Calculated properties

TiSi2 (Cmcm), Ir migration by the vacancy mechanism, on Ti's site, paired with a vacancy of Ti, axes a < c < b
functional: r2SCAN meta-GGA
remark: this method missed its lab check
extrinsic diffusion activation energy (fixed vacancy concentration): 3.92 eV

Ru2Al3 (I4/mmm, No. 139), vacancy-mediated migration of Nb, Nb substituting for Ru together with an Ru vacancy as the initial state, whose lowest-energy solute-vacancy complex places Nb on an Al site
functional: PBEsol on r2SCAN geometries
remark: the same calculation in r2SCAN missed its lab check; an upper bound
extrinsic diffusion activation energy (fixed vacancy concentration): 2.99 eV

V2AlC (P63/mmc), Be migration by the vacancy mechanism, on Al's site, paired with a vacancy of Al
functional: PBEsol on r2SCAN geometries
remark: the same calculation in r2SCAN missed its lab check
extrinsic diffusion activation energy (fixed vacancy concentration): 0.91 eV

NbC (Fm-3m, No. 225), vacancy-mediated migration of Ta, substituting for Nb, as a complex with a vacant Nb site
functional: optB86b-vdW on r2SCAN geometries
remark: the same calculation in r2SCAN missed its lab check
extrinsic diffusion activation energy (fixed vacancy concentration): 5.30 eV

RhAl (Pm-3m, No. 221), vacancy-mediated migration of Nb, substituting for Al, as a complex with a vacant Al site
functional: PBEsol on r2SCAN geometries
remark: the same calculation in r2SCAN missed its lab check
extrinsic diffusion activation energy (fixed vacancy concentration): 2.81 eV

NbSi2 (P6222, No. 180), vacancy-mediated migration of Sc, substituting for Nb, as a complex with a vacant Nb site
functional: optB86b-vdW on r2SCAN geometries
remark: the same calculation in r2SCAN missed its lab check; an upper bound
extrinsic diffusion activation energy (fixed vacancy concentration): 4.73 eV

ZrN (Fm-3m, No. 225), vacancy-mediated migration of Ir, substituting for Zr, as a complex with a vacant Zr site
functional: r2SCAN meta-GGA
remark: this method missed its lab check
extrinsic diffusion activation energy (fixed vacancy concentration): 2.52 eV

HfB2 (P6/mmm, No. 191), vacancy-mediated migration of Ni, substituting for Hf, as a complex with a vacant Hf site
functional: optB86b-vdW on r2SCAN geometries
remark: the same calculation in r2SCAN missed its lab check; may not be converged with the cell's size; a lower path may be missing
extrinsic diffusion activation energy (fixed vacancy concentration): 4.47 eV

V2N (P-31m, No. 162), vacancy-mediated migration of Fe, substituting for V, as a complex with a vacant V site
functional: optB86b-vdW on r2SCAN geometries
remark: the same calculation in r2SCAN missed its lab check
extrinsic diffusion activation energy (fixed vacancy concentration): 2.05 eV

HfC (Fm-3m, No. 225), vacancy-mediated migration of Rh, substituting for Hf, as a complex with a vacant Hf site
functional: optB86b-vdW on r2SCAN geometries
remark: the same calculation in r2SCAN missed its lab check; a lower path may be missing
extrinsic diffusion activation energy (fixed vacancy concentration): 3.10 eV

Ni2Al3 (P-3m1), Ta migration by the vacancy mechanism, on Al's site, paired with a vacancy of Al
functional: optB86b-vdW on r2SCAN geometries
remark: the same calculation in r2SCAN missed its lab check
extrinsic diffusion activation energy (fixed vacancy concentration): 0.59 eV

NbAl3 (I4/mmm), Bi migration by the vacancy mechanism, on Al's site, paired with a vacancy of Al
functional: PBEsol on r2SCAN geometries
remark: the same calculation in r2SCAN missed its lab check
extrinsic diffusion activation energy (fixed vacancy concentration): 0.21 eV